First-principles data

diamond-cubic Si, Ti interstitial migration, q=0, unpaired electrons: 2 / RPA+ on HSE06's orbitals (remark: The program warned of gap_may_close) / E_m (3D): 1.88 eV
rhombohedral LiTaO3, H interstitial migration, q=+1 / RPA+ on r²SCAN's orbitals (remark: this method missed its lab check) / migration energy along the [1 -1 -1] direction: 0.54 eV
Ir2S3 (Pbcn), Ir migration by the vacancy mechanism, charge: 3, path: the easiest / HSE06 on a learned potential's paths / E_m: 3.51 eV
polar orthorhombic HfO2, V_O migration, q=+2 / RPA+ on HSE06's orbitals (remark: not checked against measurements) / migration barrier for a second-nearest-neighbor hop of 2.54 Å: 0.53 eV